According to a collision-limit estimate on PBE0-D3(BJ), the gas-phase reaction Hf(SiH3)Cl3 → Hf(SiH3)Cl2 + Cl (remark: not checked against measurements) has an upper limit of log10 k∞ (k∞ in s⁻¹) at 200 °C of -39.5, an upper limit of log10 k∞ (k∞ in s⁻¹) at 300 °C of -29.5 and an upper limit of log10 k∞ (k∞ in s⁻¹) at 400 °C of -22.5.
At the a collision-limit estimate on CCSD(T)//PBE0-D3(BJ) level, the gas-phase reaction GeCl3(dmp) → GeCl3 + dmp (dmp: 3-dimethylaminopropyl) (remark: not checked against measurements) shows an upper limit of log10 k∞ (k∞ in s⁻¹) at 200 °C of -16.8, an upper limit of log10 k∞ (k∞ in s⁻¹) at 300 °C of -10.2 and an upper limit of log10 k∞ (k∞ in s⁻¹) at 400 °C of -5.5.
At the a collision-limit estimate on PBE0-D3(BJ) level, the gas-phase reaction ReO3I → ReO3 + I (remark: not checked against measurements) shows an upper limit of log10 k∞ (k∞ in s⁻¹) at 200 °C of -14.4, an upper limit of log10 k∞ (k∞ in s⁻¹) at 300 °C of -9.0 and an upper limit of log10 k∞ (k∞ in s⁻¹) at 400 °C of -5.2.
According to a collision-limit estimate on ωB97M(2)//PBE0-D3(BJ), the gas-phase reaction CCl2 → CCl + Cl (remark: not checked against measurements) has an upper limit of log10 k∞ (k∞ in s⁻¹) at 200 °C of -19.2, an upper limit of log10 k∞ (k∞ in s⁻¹) at 300 °C of -13.0 and an upper limit of log10 k∞ (k∞ in s⁻¹) at 400 °C of -8.7.
At the a collision-limit estimate on r²SCAN-D4//PBE0-D3(BJ) level, the gas-phase reaction PtF6 → PtF5 + F (remark: not checked against measurements; the functionals disagree widely; spin-orbit coupling is treated only roughly) shows an upper limit of log10 k∞ (k∞ in s⁻¹) at 200 °C of -11.2, an upper limit of log10 k∞ (k∞ in s⁻¹) at 300 °C of -6.0 and an upper limit of log10 k∞ (k∞ in s⁻¹) at 400 °C of -2.4.
According to a collision-limit estimate on CCSD(T)//PBE0-D3(BJ), the gas-phase reaction [Sb(OH)3]2 → 2 Sb(OH)3 (remark: not checked against measurements) has an upper limit of log10 k∞ (k∞ in s⁻¹) at 200 °C of 12.9.
According to a collision-limit estimate on r²SCAN-D4//PBE0-D3(BJ), the gas-phase reaction [NbF5]2 → 2 NbF5 (remark: not checked against measurements) has an upper limit of log10 k∞ (k∞ in s⁻¹) at 200 °C of 8.9, an upper limit of log10 k∞ (k∞ in s⁻¹) at 300 °C of 10.6 and an upper limit of log10 k∞ (k∞ in s⁻¹) at 400 °C of 11.7.
At the a collision-limit estimate on CCSD(T)//PBE0-D3(BJ) level, the gas-phase reaction SiCl2(OMe2) → SiCl2 + Me2O (remark: not checked against measurements) shows an upper limit of log10 k∞ (k∞ in s⁻¹) at 200 °C of 10.8, an upper limit of log10 k∞ (k∞ in s⁻¹) at 300 °C of 11.9 and an upper limit of log10 k∞ (k∞ in s⁻¹) at 400 °C of 12.8.
According to a collision-limit estimate on CCSD(T)//PBE0-D3(BJ), the gas-phase reaction Ta(NtBu)Me3 → Ta(NtBu)Me2 + Me (remark: not checked against measurements) has an upper limit of log10 k∞ (k∞ in s⁻¹) at 200 °C of -18.5, an upper limit of log10 k∞ (k∞ in s⁻¹) at 300 °C of -12.0 and an upper limit of log10 k∞ (k∞ in s⁻¹) at 400 °C of -7.5.
At the a collision-limit estimate on PBE0-D3(BJ) level, the gas-phase reaction NH2I → NH2 + I (remark: not checked against measurements) shows an upper limit of log10 k∞ (k∞ in s⁻¹) at 200 °C of -3.5, an upper limit of log10 k∞ (k∞ in s⁻¹) at 300 °C of -0.1 and an upper limit of log10 k∞ (k∞ in s⁻¹) at 400 °C of 2.3.
At the a collision-limit estimate on ωB97M-V//PBE0-D3(BJ) level, the gas-phase reaction TiEt(NMe2)3 → Ti(NMe2)3 + Et (remark: not checked against measurements) shows an upper limit of log10 k∞ (k∞ in s⁻¹) at 200 °C of -7.1, an upper limit of log10 k∞ (k∞ in s⁻¹) at 300 °C of -2.5 and an upper limit of log10 k∞ (k∞ in s⁻¹) at 400 °C of 0.7.
According to a collision-limit estimate on ωB97M(2)//PBE0-D3(BJ), the gas-phase reaction SiMe3(vinyl) → SiMe3 + vinyl (remark: not checked against measurements) has an upper limit of log10 k∞ (k∞ in s⁻¹) at 200 °C of -27.8, an upper limit of log10 k∞ (k∞ in s⁻¹) at 300 °C of -19.7 and an upper limit of log10 k∞ (k∞ in s⁻¹) at 400 °C of -13.9.
According to a collision-limit estimate on PBE0-D3(BJ), the gas-phase reaction SiCpF3 → SiCpF2 + F (remark: not checked against measurements) has an upper limit of log10 k∞ (k∞ in s⁻¹) at 200 °C of -53.8, an upper limit of log10 k∞ (k∞ in s⁻¹) at 300 °C of -41.3 and an upper limit of log10 k∞ (k∞ in s⁻¹) at 400 °C of -32.6.
At the a collision-limit estimate on ωB97M-V//PBE0-D3(BJ) level, the gas-phase reaction GeMe3(iBu) → GeMe3 + iBu (remark: not checked against measurements) shows an upper limit of log10 k∞ (k∞ in s⁻¹) at 200 °C of -15.8, an upper limit of log10 k∞ (k∞ in s⁻¹) at 300 °C of -9.5 and an upper limit of log10 k∞ (k∞ in s⁻¹) at 400 °C of -5.1.
At the a collision-limit estimate on r²SCAN-D4//PBE0-D3(BJ) level, the gas-phase reaction GaMe2(OH) → GaMe2 + OH (remark: not checked against measurements) shows an upper limit of log10 k∞ (k∞ in s⁻¹) at 200 °C of -31.2, an upper limit of log10 k∞ (k∞ in s⁻¹) at 300 °C of -22.7 and an upper limit of log10 k∞ (k∞ in s⁻¹) at 400 °C of -16.7.
At the a collision-limit estimate on PBE0-D3(BJ) level, the gas-phase reaction HfCl3(OMe) → HfCl2(OMe) + Cl (remark: not checked against measurements) shows an upper limit of log10 k∞ (k∞ in s⁻¹) at 200 °C of -37.8, an upper limit of log10 k∞ (k∞ in s⁻¹) at 300 °C of -28.1 and an upper limit of log10 k∞ (k∞ in s⁻¹) at 400 °C of -21.2.
At the a collision-limit estimate on ωB97M(2)//PBE0-D3(BJ) level, the gas-phase reaction Ru(acac)2 → Ru(acac) + acac (acac: acetylacetonato) (remark: not checked against measurements; a ground state's spin is unsure) shows an upper limit of log10 k∞ (k∞ in s⁻¹) at 200 °C of -28.2, an upper limit of log10 k∞ (k∞ in s⁻¹) at 300 °C of -19.6 and an upper limit of log10 k∞ (k∞ in s⁻¹) at 400 °C of -13.5.
At the a collision-limit estimate on PBE0-D3(BJ) level, the gas-phase reaction GaHCl2 → GaCl2 + H (remark: not checked against measurements) shows an upper limit of log10 k∞ (k∞ in s⁻¹) at 200 °C of -17.6, an upper limit of log10 k∞ (k∞ in s⁻¹) at 300 °C of -11.6 and an upper limit of log10 k∞ (k∞ in s⁻¹) at 400 °C of -7.4.
According to a collision-limit estimate on ωB97M(2)//PBE0-D3(BJ), the gas-phase reaction Pt(triaz)2 → Pt(triaz) + triaz (triaz: 1,3-diisopropyltriazenido) (remark: not checked against measurements) has an upper limit of log10 k∞ (k∞ in s⁻¹) at 200 °C of -28.8, an upper limit of log10 k∞ (k∞ in s⁻¹) at 300 °C of -19.8 and an upper limit of log10 k∞ (k∞ in s⁻¹) at 400 °C of -13.5.
According to a collision-limit estimate on ωB97M(2)//PBE0-D3(BJ), the gas-phase reaction AuCl(NCMe) → AuCl + MeCN (NCMe: acetonitrile) (remark: not checked against measurements) has an upper limit of log10 k∞ (k∞ in s⁻¹) at 200 °C of -2.2, an upper limit of log10 k∞ (k∞ in s⁻¹) at 300 °C of 1.3 and an upper limit of log10 k∞ (k∞ in s⁻¹) at 400 °C of 3.7.
According to a collision-limit estimate on r²SCAN-D4//PBE0-D3(BJ), the gas-phase reaction BMe2(CF3) → BMe(CF3) + Me (remark: not checked against measurements) has an upper limit of log10 k∞ (k∞ in s⁻¹) at 200 °C of -27.9, an upper limit of log10 k∞ (k∞ in s⁻¹) at 300 °C of -19.8 and an upper limit of log10 k∞ (k∞ in s⁻¹) at 400 °C of -14.1.
According to a collision-limit estimate on PBE0-D3(BJ), the gas-phase reaction RhCp(vtms)(CO) → RhCp(CO) + SiMe3(vinyl) (vtms: vinyltrimethylsilane) (remark: not checked against measurements; a ground state's spin is unsure) has an upper limit of log10 k∞ (k∞ in s⁻¹) at 200 °C of -2.5, an upper limit of log10 k∞ (k∞ in s⁻¹) at 300 °C of 1.5 and an upper limit of log10 k∞ (k∞ in s⁻¹) at 400 °C of 4.4.
According to a collision-limit estimate on CCSD(T)//PBE0-D3(BJ), the gas-phase reaction [Sr(OMe)2]2 → 2 Sr(OMe)2 (remark: not checked against measurements) has an upper limit of log10 k∞ (k∞ in s⁻¹) at 200 °C of -8.2, an upper limit of log10 k∞ (k∞ in s⁻¹) at 300 °C of -3.3 and an upper limit of log10 k∞ (k∞ in s⁻¹) at 400 °C of 0.1.
According to a collision-limit estimate on PBE0-D3(BJ), the gas-phase reaction AsCl2(NiPr2) → AsCl2 + NiPr2 (remark: not checked against measurements) has an upper limit of log10 k∞ (k∞ in s⁻¹) at 200 °C of -6.0, an upper limit of log10 k∞ (k∞ in s⁻¹) at 300 °C of -1.5 and an upper limit of log10 k∞ (k∞ in s⁻¹) at 400 °C of 1.7.